Simulation summary

When an Al atom (in C2H6Al; bonded to 2 C, and to 2 O of the surface) of reacted AlMe3 (split into C2H6Al (on Al and O) and CH3 (on Al)) on hydroxylated α-Al2O3(1-102), with 4.1 terminal OH and 4.1 bridging OH per nm² (coverage 0.82 per nm²) is calculated with PBEsol ΔSCF on r²SCAN+rVV10 geometries (remark: its lab check passed, but had no case like this; other products may be lower), the Al 2p3/2 binding energy shift relative to the substrate peak is 0.21 eV.